Simulation summary

When a sheet of TaSnSe4 (P2/m) (3 layers) is calculated with PBE+D3(BJ), the density of states within about 0.2 eV of the Fermi energy is 0.406 states/eV per atom.
When Au1 Ge1 La1 (P63mc) is calculated with PBEsol (remark: doubtful), the density of states within about 0.2 eV of the Fermi energy is 0.185 states/eV per atom.
We ran PBE on Rh1 Ru3 (Cmcm) and found that its density of states within about 0.2 eV of the Fermi energy is 1.058 states/eV per atom.
When the (001) surface of HfTi4N5 (I4/m) (6.5 Å film) is calculated with PBE, the density of states within about 0.2 eV of the Fermi energy is 0.460 states/eV per atom.
When a (001)-oriented surface of Co1 Pt1 (P2/m) (6.5-Å-thick slab) is calculated with PBEsol, the density of states within about 0.2 eV of the Fermi energy is 1.182 states/eV per atom, the spin polarization ratio near the Fermi energy is -64.07 % and the highest spin moment of any atom is 1.919 μB.
We ran PBE+D3 on C3 Ge1 Si3 Sn1 (P3m1) and found that its density of states within about 0.2 eV of the Fermi energy is 0.147 states/eV per atom.
We ran PBE on α-nickel monosulfide (P63/mmc) and found that its density of states within about 0.2 eV of the Fermi energy is 0.665 states/eV per atom and its ⟨vF⟩ is 3.321 10⁵ m/s.
We ran PBEsol on a (0001)-oriented surface of D019 yttrium trialuminide (4.6-Å-thick slab) and found that its density of states within about 0.2 eV of the Fermi energy is 0.389 states/eV per atom.
We ran LDA on a (110)-oriented surface of Ni1 Pt1 Si2 (P4mm) (6.9-Å-thick slab) and found that its density of states within about 0.2 eV of the Fermi energy is 0.257 states/eV per atom.
We ran rev-vdW-DF2 on a (11-20)-oriented surface of C2 Mo1 Si1 (P63mc) (4.7-Å-thick slab) and found that its density of states within about 0.2 eV of the Fermi energy is 0.330 states/eV per atom.
We ran PBEsol on Cu1 Sn1 Zn1 (Fmmm) and found that its density of states within about 0.2 eV of the Fermi energy is 0.280 states/eV per atom.
When Al1 As1 Ca1 (P3m1) is calculated with PBE+D3(BJ), the density of states within about 0.2 eV of the Fermi energy is 0.100 states/eV per atom.
We ran RPBE on TiNbO4 (Cmmm) and found that its density of states within about 0.2 eV of the Fermi energy is 0.579 states/eV per atom.
We ran PBE on the (001) surface of Ni3Ga4 (C2/m) (9.3 Å film) and found that its density of states within about 0.2 eV of the Fermi energy is 0.543 states/eV per atom.
When RhB (P63/mmc) is calculated with PBEsol, the density of states within about 0.2 eV of the Fermi energy is 0.129 states/eV per atom.
We ran LDA on a (11-20)-oriented surface of Al2 Mg1 Si2 (P-3m1) (6.1-Å-thick slab) and found that its density of states within about 0.2 eV of the Fermi energy is 0.334 states/eV per atom.
We ran PBE on the (11-20) surface of TaWC (P3m1) (4.6 Å film) and found that its density of states within about 0.2 eV of the Fermi energy is 0.823 states/eV per atom.
We ran PBE on Co2 Hf1 Sc1 (Fm-3m) and found that its density of states within about 0.2 eV of the Fermi energy is 0.466 states/eV per atom, its ⟨vF⟩ is 4.830 10⁵ m/s, its spin polarization ratio near the Fermi energy is 46.20 % and its highest spin moment of any atom is 0.803 μB.
When a (001)-oriented surface of Co1 Cr1 Si2 (P21) (9.1-Å-thick slab) is calculated with PBE, the density of states within about 0.2 eV of the Fermi energy is 0.600 states/eV per atom, the spin polarization ratio near the Fermi energy is -30.21 % and the highest spin moment of any atom is 2.606 μB.
When a (111)-oriented surface of Fe (iron) (Fm-3m) (3.9-Å-thick slab) is calculated with r²SCAN (remark: doubtful), the density of states within about 0.2 eV of the Fermi energy is 1.868 states/eV per atom.
We ran PBE on Ti2Cd (I4/mmm) and found that its density of states within about 0.2 eV of the Fermi energy is 0.668 states/eV per atom and its ⟨vF⟩ is 2.676 10⁵ m/s.
When YSc2N3 (I4/mmm) is calculated with AM05, the density of states within about 0.2 eV of the Fermi energy is 0.026 states/eV per atom.
When a (100)-oriented surface of Ge1 Ni2 Si1 (P21) (13.7-Å-thick slab) is calculated with PBEsol, the density of states within about 0.2 eV of the Fermi energy is 0.403 states/eV per atom.
We ran AM05 on Al1 In1 N1 Sb1 (P3m1) and found that its density of states within about 0.2 eV of the Fermi energy is 0.234 states/eV per atom.